DFT results

According to HSE06, Hf-site Sc in hafnium zirconate (HfZrO4) (space group Pc) (polar orthorhombic phase, Hf and Zr in alternate (001) planes, charge 0, spin 1/2, about C1 symmetry, nucleus: O with 1 Sc at 2.16 Å, 1 Hf at 2.25 Å and 1 Zr at 2.27 Å, with the most spin) (remark: a lower, rearranged state exists) has a ¹⁷O principal hyperfine coupling constant (smallest in magnitude) of 75.1 MHz, an intermediate-magnitude principal value of the ¹⁷O hyperfine tensor of 76.2 MHz, a ¹⁷O HFC principal value Aii (greatest in magnitude) of -292 MHz and a core-polarization contribution to the ¹⁷O isotropic hyperfine coupling constant of 105 MHz.